DFT results

| Compound | Space group | Case | Functional | Frequency of the lowest Γ-point optical mode (negative values denote imaginary frequencies) [cm-1] |
|---|---|---|---|---|
| ordered Ba0.5Sr0.5TaO3 | P4/mmm | - | MACE-MPA-0 (machine-learned potential) | 60.64 |
| rhombohedral Bi2Se3 | R-3m | - | GFN1-xTB (tight binding) | 46.13 |
| ZrSiC2 | P3m1 | -0.8% biaxial strain in the (0001) plane | PBEsol | -42.98 |
| MoRu | P-6m2 | biaxially strained by -2.4% in the (0001) plane | PBEsol | 144.7 |